DFT results

Crystal  Case  Functional  Remark  Stable charge across the gap of β-Ga2O3 [e]
oxygen-vacancy–fluorine complex near the interface of a-SiO2-capped β-Ga2O3(-201)  1.0 Å inside β-phase Ga2O3 from interface #1  HISS  one site in one model; shallow levels aren't counted  1